Calculated properties

- Rh(cod)* → Rh* + cod* on Rh(100), cod: 1,5-cyclooctadiene: optB88-vdW//rev-vdW-DF2 (remark: this method puts whole depositions too far uphill) ΔE_rxn (species adsorbed separately) 0.44 eV
- bare Ta(110) slab, F atom (bonded to 2 Ta of the surface) of reacted NF3 (split into N (on Ta) and 3 × F (on Ta)), 0.81 nm⁻² coverage: PBEsol ΔSCF on r²SCAN+rVV10 geometries (remark: not checked against measurements; other products may be lower) ΔBE(F 1s) vs. F bonded to N in NF3(g) (adsorbate-free surface work function Φ added) -5.07 eV
- vacancy on the Ga site near the interface of HfO2 and GaN (0001), 3.5 Å into GaN from interface 1, Ga-face (0001) GaN against HfO2, site bonded to 4 N, EF at the GaN VBM, μ_Ga from α-Ga: r²SCAN (remark: one site in one model; a lower electronic state wasn't relaxed; includes a wider rearrangement of the stack; not checked against measurements) formation energy for a defect charge of +1 6.28 eV
- bare m-HfO2(-111), reaction SiH3* → SiH2* + H* (further dissociation; following SiH3(NiPr2) → SiH3* + NiPr2*; the grafted Si is bonded to one O of the surface), 1.31 nm² supercell: transition-state theory on HSE06-D3(BJ)//r²SCAN+rVV10 (remark: not checked against measurements) log₁₀(k/s⁻¹) for barrier crossing at 100 °C 2.2, log₁₀(k/s⁻¹) for barrier crossing at 200 °C 4.3, log₁₀(k/s⁻¹) for barrier crossing at 300 °C 5.6, log₁₀(k/s⁻¹) for barrier crossing at 400 °C 6.5
- α-cristobalite SiO2(101) with 4.9 single silanols per nm², gain peak (mostly the O-H stretch of hydrogen-bonded OH bonded to Si) in the infrared difference spectrum (after less before, reacting groups only, field normal to the surface, 20 cm-1 line width) of the step O-H* + HfCl4 → O-HfCl3* + HCl, 1.6 nm² cell: r²SCAN+rVV10 (remark: such values missed their lab check in r2SCAN+rVV10; the product may have lower forms) harmonic frequency 3634 cm-1
- GaAs, Be_Ga–V_As, global-minimum configuration found for each charge state: r²SCAN ε(2+/0) − Ev 0.06 eV, ∂(ε(+2/0) − E_VBM)/∂P -92 meV/GPa, d(EC − ET)/dp, +2/0 level 203 meV/GPa
- cubic diamond (C), Au_C defect, M_tot = 2 μ_B at q = -1, M_tot = 1 μ_B at q = -2: HSE (remark: such energies were too low in their lab check) Eem^vert (e⁻ capture, initial q = -1) 0.56 eV, vertical optical transition energy for electron ionization at q = -2 0.85 eV, vertical emission energy for radiative capture of a hole by the defect in charge state -2 4.45 eV, vertical excitation energy from the VBM to the defect level, initial charge state -1 4.74 eV
- reaction Al(hfac)Cl* → AlCl* + hfac* on Al/Cu-terminated θ-CuAl2(101), hfac: hexafluoroacetylacetonate: harmonic transition-state theory on RPBE//rev-vdW-DF2 (remark: the surface itself rearranges; the saddle has no imaginary mode on a rigid slab) log10(k_rev/s⁻¹) at 300 °C, per site at unit coverages 10.0
- SiC (space group #216), N on C's site at the C core of the 30° Shockley partial, Burgers vector 1/6⟨112⟩, line along ⟨110⟩, glide plane (111), core structure: glide set, with its core atoms paired along the line, one defect per 12.3 Å of line: r²SCAN (remark: this method missed its lab check in Si) defect–dislocation binding energy at midgap EF, q = 0 at the core and q = +1 in the bulk, positive for attraction 1.23 eV, binding energy to the dislocation in charge state +1 (positive = attractive) 0.39 eV
- ordered Hf0.5Zr0.5O2 (space group #7), La_Zr–W_Hf, polar orthorhombic phase, Hf and Zr in alternate (001) planes, charge 0, spin 1/2, about C1 symmetry, nucleus: Zr with 7 O at 2.03 to 2.26 Å, 3.48 Å from the atom with the most spin: HSE (remark: hardly checked against measurements for such a metal; the isotropic part is numerically unsure by about 3 MHz; the isotropic part lacks core polarization) zirconium-91 principal hyperfine coupling (smallest in magnitude) -8.11 MHz, ⁹¹Zr principal hyperfine coupling constant of intermediate magnitude -8.87 MHz, ⁹¹Zr hyperfine interaction tensor eigenvalue of greatest magnitude -9.77 MHz
- wurtzite GaN with Gd on 33.3% of the cation sites, (0001) film at -1% biaxial strain, one quasi-random Ga32Gd16N48 cell, uniform polarization reversal through the layered hexagonal structure: r²SCAN (remark: not checked against measurements) polarization reversal barrier 372.1 meV per formula unit, reaction energy of polarization switching, E_final − E_initial, without dopant rearrangement 2.2 meV per formula unit
- rutile TiO2, Ru_Ti defect, charge +1, spin 3/2, about D2h symmetry, nucleus: Ru with 6 O at 1.92 to 1.96 Å, part of the defect and with the most spin: HSE N↑ − N↓ in the atom's Voronoi cell 2.082 electrons, net s-electron spin within the atom's projector augmented-wave sphere 0.008 electrons, integrated p spin density inside the atomic PAW sphere 0.006 electrons, d contribution to the site's PAW-sphere spin magnetisation 2.057 electrons
- MgO, Ga_Mg–N_O, charge -1, spin 1/2, about C4v symmetry, nucleus: Mg with 6 O at 1.97 to 2.12 Å, 4.46 Å from the atom with the most spin: PBEsol on HSE06 geometries (remark: this charge is never the stable one; the isotropic part lacks core polarization) A_iso(²⁵Mg) -11.7 MHz, b(²⁵Mg) = (A∥ − a)/2 -0.34 MHz
- amorphous phase of In-Ga-Zn-O with 3:1:1 cation stoichiometry, O atom (bonded to 3 In and 1 Zn; 3.90 Å from the defect) at an O vacancy (charge +2; the missing O was bonded to 2 In and 2 Zn; nearest metals In at 2.0 Å, In at 2.2 Å, Zn at 2.6 Å, Zn at 2.9 Å and Zn at 3.1 Å): r²SCAN (remark: not checked against measurements; a learned potential made the glass; includes a lasting rearrangement of the glass; without the cell's charged background, about 0.2 eV higher per unit of positive charge; with the core hole its sign may differ) O 1s XPS binding energy shift (initial-state approximation) referenced to the mean of all O sites in the defect-free film -0.27 eV, initial-state O 1s core-level shift (CLS) from the same atom's binding energy in the pristine structure -0.13 eV
- initially bare α-Al2O3(1-102), after replacing 4.1 O per nm² by S, 1.22 nm² surface cell: HSE06//r²SCAN+rVV10 valence band maximum of the slab's upper half relative to vacuum -7.34 eV, local LUMO energy in the slab's upper half (vacuum level as zero) -2.58 eV
- amorphous phase of In-Ga-Zn-O with 1:3:2 cation stoichiometry, Ga atom (bonded to 4 O; 3.47 Å from the defect) at an O vacancy (charge 0; the missing O was bonded to 2 In and 1 Ga; nearest metals In at 1.3 Å, In at 1.8 Å, Ga at 2.9 Å, Zn at 3.3 Å and Zn at 3.5 Å): LAK on r²SCAN geometries (remark: such values missed their lab check; a learned potential made the glass) ⁷¹Ga quadrupolar coupling constant C_Q 9.6 MHz
- clean, 2×1-reconstructed (001) face of silicon, gain peak (mostly the Si-H stretch of SiH bonded to three Si) in the infrared difference spectrum (after less before, reacting groups only, field normal to the surface, 20 cm-1 line width) of the step SiH3Cl(g) → SiH2Cl* + H* (at neighbouring atoms of two dimers in one row (bare Si and bare Ge)), cell area 2.4 nm²: r²SCAN+rVV10 (remark: the product may have lower forms) harmonic frequency 2152 cm-1
- hexagonal La2O3, C_La defect, M_tot = 1 μ_B at q = -4, M_tot = 0 μ_B at q = -5: DD-r²SCAN (remark: the same atoms are lower as another defect; an unsure charge correction; such barriers missed their lab check, and real ones can be far lower) electron capture barrier Eb (classical, CCD, initial charge state q = -4) 0.00 eV, Marcus electron-capture barrier, q = -4 0.00 eV
- clean (111) surface of Al, reaction BH3 → BH2* + H* (dissociative adsorption), 1.10 nm² surface cell: RPBE//r²SCAN+rVV10 (remark: r2SCAN+rVV10 missed its lab check on barriers) Ea (relative to the adsorbed state) 1.22 eV, ETS relative to separated reactants 0.15 eV, ΔE‡_rev 0.34 eV
- NbAl3 (space group #139), migration of the B interstitial, highest-energy TS for 3D migration, B coordination: 3 Al + 1 Nb: r²SCAN Bader charge on B -2.35 e, B Bader volume 17.1 Å^3
- O vacancy near the interface of SiO2 on the polar faces of GaN, 2.8 Å into the amorphous SiO2 from interface 2, the N face, (000-1), of GaN against SiO2, total charge 0, reaction: Si-Si + H2 → Si-H + H-Si: HISS (remark: one path at one site in one model; not checked against measurements) EIS relative to neutral site + H2(g) 0.01 eV, apparent reaction barrier measured from the isolated neutral site and gaseous H2 1.10 eV, energy of the final state with respect to the neutral site plus free H2 -2.18 eV
- non-crystalline MgSiO3, one Ne atom, at one cell's bottleneck, in a ring of 2 Mg, 3 Si and 5 O atoms, centred 2.03 Å from the nearest atom of the undisturbed glass, closest contact Ne to O 2.31 Å: r²SCAN on r²SCAN+rVV10 geometries (remark: not checked against measurements; a learned potential made the glass; bonds of the glass change) permeation barrier (highest point on the lowest-barrier path through the glass, relative to the free gas) 1.46 eV, diffusion barrier (highest point on the lowest-barrier path through the glass, relative to the lowest-energy site) 1.37 eV
- Mo–(CH3)3CN bond scission step Mo((CH3)3CN)2(N(CH3)2)2* → Mo((CH3)3CN)(N(CH3)2)2* + (CH3)3CN* on an Mo(321) surface carrying 5.4 Si atoms nm⁻², surface cell area 1.67 nm²: harmonic transition-state theory on RPBE//rev-vdW-DF2 (remark: may be too fast, as any rise to the separated fragments isn't counted; the reactant is unbound in this method, so this means little) 200 °C forward rate constant, log10(k/s⁻¹) 8.6, 300 °C forward rate constant, log10(k/s⁻¹) 9.4, 400 °C forward rate constant, log10(k/s⁻¹) 10.1
- Ge, S_Ge–O_i, global-minimum configuration found for each charge state: DD-r²SCAN minimum principal component of the elastic dipole tensor, charge state +2, Fermi level at the valence band maximum (positive for expansion) 3.2 eV, middle eigenvalue of the elastic dipole tensor, charge state +2, EF at the valence band maximum (positive for lattice expansion) 4.8 eV, elastic dipole tensor, max. principal value (q = +2, EF at VBM, > 0 for expansion) 14.9 eV
- bare rutile GeO2(110), recoil ejection of Ge from the surface, kick along the outward normal to the Ge atom, which has 6 Ge-O bonds to the surface and lies 1.09 Å below the highest atom, 1.07 nm² cell at 0 K, one trajectory after a recoil of 9.053 eV: r²SCAN molecular dynamics (remark: may be off, as the trajectory didn't conserve energy well) increase in potential energy at t = 10.76 fs 1.64 eV, increase in potential energy at t = 25.04 fs 2.69 eV, increase in potential energy at t = 42.11 fs 4.48 eV, increase in potential energy at t = 60.11 fs 5.42 eV, increase in potential energy at t = 87.11 fs 6.95 eV, increase in potential energy at t = 132.11 fs 7.56 eV
- amorphous indium gallium oxide with an atomic In:Ga ratio of 2:1, O atom (bonded to 3 In; 2.59 Å from the defect) at an O vacancy holding two H (charge 0; as two H on metals; the missing O was bonded to 1 In and 2 Ga; nearest metals Ga at 2.0 Å, Ga at 2.1 Å, In at 2.4 Å, In at 2.9 Å and Ga at 3.6 Å): HSE06 on r²SCAN geometries (remark: such values missed their lab check; a learned potential made the glass) ¹⁷O QCC (C_Q) 6.26 MHz
- TiSi2 (space group #63), dissolved V, chemical-potential range limited by precipitation of the pure elements or by vacancies forming spontaneously, without other compounds as competing phases: optB86b-vdW on r²SCAN geometries (remark: not checked against measurements) Q_int (equilibrium, Ti-rich, from the most stable site) 5.06 eV, Q_int (equilibrium, Si-rich, from the most stable site) 5.62 eV
- ordered Mg0.5Zn0.5Se (space group #115), Mo_Zn defect, alloy with ordered site occupancies: r²SCAN+rVV10 (remark: the spin is unsure) unpaired-spin count for q = +2 2, unpaired-spin count for q = +1 3, unpaired-spin count for q = 0 4, unpaired-spin count for q = -1 5, m_loc(Mo), q = +2, PAW-sphere projection 1.68 Bohr magnetons, m_loc(Mo), q = +1, PAW-sphere projection 2.44 Bohr magnetons
- perovskite SrTiO3 with 1 Bi for Sr and 1 Sc for Ti in 8 formula units, one quasi-random cell, stress-free, space group R3, pseudocubic axes a ≤ b ≤ c, single domain at 0 K and fixed strain: LDA (remark: the same calculation in r2SCAN+rVV10 missed its lab check; the cell is polar, so this may be a frozen ferroelectric's response; omits the quantum motion that keeps real SrTiO3 non-polar) isotropic average of the static dielectric tensor 70.5, static εr (E ∥ a) 70.5, static εr along b 70.5, static permittivity εc 70.5
- elementary step CH3CH2OH* ⟶ CH3CHOH* + H* on a Ru(0001) surface precovered with 2,3-dimethylbutadiene at 1.3 nm⁻², 1.59 nm² cell, dmbd: 2,3-dimethylbutadiene: RPBE//rev-vdW-DF2 (remark: any barrier to entering the layer is left out) transition-state energy relative to the gas-phase reactant 1.03 eV
- BN (space group #216), Be_B–V_N, charge state +2: r²SCAN 3-atom average of the N net atomic charge (Bader) at 1.9 Å from the defect center -2.26 e, 3-atom average of the B net atomic charge (Bader) at 2.4 Å from the defect center 2.18 e, 3-atom average of the N net atomic charge (Bader) at 2.7 Å from the defect center -2.19 e, 3-atom average of the B net atomic charge (Bader) at 3.1 Å from the defect center 2.19 e, 3-atom average of the N net atomic charge (Bader) at 3.3 Å from the defect center -2.19 e
- AlN, C_N–Si_Al, charge +1, spin 1/2, about Cs symmetry, nucleus: C with 1 Si at 1.82 Å and 3 Al at 1.99 to 2.11 Å, part of the defect and with the most spin: r²SCAN on HSE06 geometries (remark: in a test radical the isotropic part was over 25% off the all-electron value) isotropic HFCC for ¹³C 69.2 MHz, b(¹³C) (where A∥ = a + 2b) 54.6 MHz